Simulation summary

r²SCAN on HSE06 geometries run on zinc-blende GaAs in No. 216, oxygen substitutional on arsenic next to antisite gallium on the arsenic sublattice (O(As)–Ga(As)), charge 0, spin 1/2, about C1 symmetry, nucleus: As with 4 Ga at 2.45 to 2.50 Å, 4.04 Å from the atom with the most spin finished: ⁷⁵As nuclear quadrupole coupling constant = 17.6 MHz, local spin population from Voronoi analysis = 0.061 electrons